| Formula | Space group | Theory | Remark | Result |
|---|---|---|---|---|
| SrAuF4 | I4/mcm | r²SCAN | without LO-TO splitting | highest zone-center phonon frequency 464 cm⁻¹ |
| GeInTe<sub>3</sub> | P-31m | r2SCAN+rVV10 | - | highest mode slope 4.2 cm-1/GPa; highest mode Gruneisen parameter 0.33; least Gruneisen parameter of modes from 50 cm-1 -0.4; bulk modulus 23 GPa |
| MoO<sub>4</sub>Sc | Pbcn | r2SCAN+U | - | volume 12 Å³ per atom |
| Li<sub>2</sub>NbO<sub>6</sub>Ta | R3 | r²SCAN | - | band edge's slope at 300 K (conduction edge at a fixed lattice) -0.46 meV/K; band edge's zero point shift (conduction edge at a fixed lattice) -345 meV; band edge's shift at 300 K (conduction edge at a fixed lattice) -423 meV |